- SiO2 (amorphous, surface OH: 4.1 nm⁻²), band of the O-H stretch of hydrogen-bonded OH bonded to Si (the higher in wavenumber of 2 such; one mode per cell) at the reacting site before the step O-H* + SiMe3(OEt) → O-SiMe2(OEt)* + CH4, computational cell 1.5 nm² in area: rev-vdW-DF2 (remark: not checked against measurements; one small patch, and a learned potential made the glass) per-cell infrared absorption intensity for light polarized normal to the surface 11 km/mol
- clean, 2×1-reconstructed (001) face of silicon, band of the antisymmetric stretch of H bonded to Ge and Si (one mode per cell) at the reacting site after the step Ge2H6(g) → Ge2H5* + H* (at the two atoms of one dimer (bare Ge and bare Ge)), computational cell 2.4 nm² in area: GGA-PBEsol (remark: not checked against measurements; the product may have lower forms; rough, from few k-points) in-plane infrared intensity I_x + I_y per cell 1200 km/mol
- InGaZnO4 (amorphous, surface OH: 6.9 nm⁻²), band of the rock of CH3 bonded to Sn (the higher in wavenumber of 2 such; 2 modes per cell) at the reacting site after the step O-SnMe3* + H2O → O-SnMe2(OH)* + CH4 (earlier: SnMe4 binds at O-H and loses Me as CH4), computational cell 1.2 nm² in area: GGA-PBEsol (remark: not checked against measurements; one small patch, and a learned potential made the glass; another conformer than in r2SCAN+rVV10; the product may have lower forms) per-cell infrared absorption intensity for light polarized normal to the surface 23 km/mol